DFT results

When a C atom (in C2F3O2; bonded to 2 O and C) of the adsorbed product of the step OH* + CF3COOH → O2CCF3* + H2O on amorphous SiO2 surface with OH at an areal density of 4.1 nm⁻² (at a coverage of 0.69/nm²) is calculated with r²SCAN ΔSCF on r²SCAN+rVV10 geometries (remark: its lab check passed, but had no case like this; one small patch, and a learned potential made the glass; the surface is metastable, as it has a lower form; the product may have lower forms; less sure, as electrons probably drifted into a level that the hole pulls down), the carbon 1s ionisation energy referred to the adsorbate-free surface's vacuum level after calibration against a single measured line is 295.84 eV.